Simulation summary

r²SCAN predicts that the Co-Ir-Pd compound Co3IrPd4 (space group P4mm) has a bulk modulus B of 204 GPa.
r²SCAN gives the Y-Ru-Pt compound Y4Ru3Pt9 (space group Pm-3m) a bulk modulus B of 177 GPa.
HSE06 predicts that Ba2SrTi2O7 (barium strontium titanium oxide) (space group I4/mmm) has a theoretical min. direct gap of 3.61 eV.
r²SCAN gives the (13-1) surface plane of Nb6O (niobium oxide) (space group C2/m) a γ_surf of 2.44 J/m2.
r²SCAN gives a BeSiB2(101) slab (space group I41/amd) a γ_surf of 1.59 J/m2.
r²SCAN predicts that the neutral S vacancy (V_S) in NaSr4SiS4 (space group I-4) (in the sulfur-rich limit) has an energy of formation of 5.14 eV.
r²SCAN gives TiNb3O4 (titanium niobium oxide) (space group Pm-3n) a formation enthalpy of -2.37 eV per atom.
RPBE predicts that a Ni9CdInSnN3(01-11) slab (space group P3m1) (slab: large) has a H adsorption energy (RPBE) of -0.18 eV.
r²SCAN+rVV10 gives a MgIn3As3Te(11-20) slab (space group R3m) a γ_surf of 0.63 J/m2.
r²SCAN predicts that Cu6Ge (copper germanide) (space group R-3m) has a formation enthalpy of 0.04 eV per atom.
r²SCAN predicts that KTlLa4O4Te3 (space group I4mm) has a formation enthalpy of -2.69 eV per atom.
r²SCAN+D4 gives BiCu2SbS4 (space group Pmn21) a total magnetic moment per atom of 0.00 μB per atom.
r²SCAN predicts that Ca2Be(SeO4)F4 (space group I-4m2) has a formation enthalpy of -2.85 eV per atom.
HSE06 predicts that Ba4Ca8H21F3 (space group P321) has a theoretical min. direct gap of 4.18 eV and a theoretical electronic band gap Eg with SOC included of 4.16 eV.
HSEsol predicts that LaY3Hf2Ta2N10 (space group P1) has a mean atomic volume of 12.9 Å3/atom.
MS2 gives Cr3Si-type Nb3Sb a formation enthalpy of -0.39 eV per atom.